Computed values

| formula | space group | theory | result |
|---|---|---|---|
| BiMg2FeO6 | R3 | r²SCAN + SOC | magnetocrystalline anisotropy K 0.0017 MJ/m³; anisotropy energy E_ani 0.0012 meV per magnetic atom |
| orthorhombic MnO4Zn3 | Pmn21 | r²SCAN + SOC | magnetocrystalline anisotropy K 0.0099 MJ/m³; anisotropy energy E_ani 0.0061 meV per magnetic atom |
| V3Mn2Al | P4mm | r²SCAN + SOC | magnetocrystalline anisotropy K -0.016 MJ/m³; anisotropy energy E_ani -0.0016 meV per magnetic atom |
| Fe4NiGe2 | R-3m | r²SCAN + SOC | magnetocrystalline anisotropy K 0.31 MJ/m³; anisotropy energy E_ani 0.041 meV per magnetic atom; magnetocrystalline anisotropy field μ₀H_A 0.55 T; magnetic hardness parameter √(K/(μ₀M_s²)) 0.44; theoretical maximum energy product 375 kJ/m³ |